| Crystal | Symmetry | Theory | Result |
|---|---|---|---|
| 2H-LiNbSe2 | - | hybrid DFT (HSE06) | calculated least direct gap 1.75 eV; calculated band gap with spin-orbit coupling 1.00 eV; density 5.99 g/cm³ |
| HfZrCu | No. 12 | DFT (r2SCAN) | density 9.75 g/cm³; energy above competing phases 0 meV/atom; cohesive energy 5.46 eV/atom; states at Fermi level 0.51 per eV per atom |
| ZnGa2SnN4 | Pmn21 | DFT (r2SCAN) | magnetic moment 0.0 μB/atom |
| Ag5CdSi | No. 123 | DFT (r2SCAN) | root-mean-square Fermi velocity 10.65 10⁵ m/s; plasma frequency along a 7.21 eV; plasma frequency along b 7.21 eV; plasma frequency along c 6.79 eV |
| WMo2Tc3Al | No. 123 | DFT (r2SCAN) | volume 15 Å³/atom |
| Hf3V4O16 | No. 2 | r2SCAN+U | volume 11 Å³/atom |
| HfTa2Nb5 | No. 123 | DFT (r2SCAN) | volume 18 Å³/atom |
| copper(I) sulfide | No. 224 | DFT (r2SCAN) | electronic permittivity by r2SCAN 6.96 |